Simulation summary

| Formula | Symmetry | Case | Method | Total energy with respect to the P3m1 configuration with 30% unlike-atom pairs [meV per atom] |
|---|---|---|---|---|
| W4S3Se5 | P3m1 | P3m1 order with 15% unlike pairs | PET-OMAD-S+D3(BJ) (machine-learned potential) | 3.246 |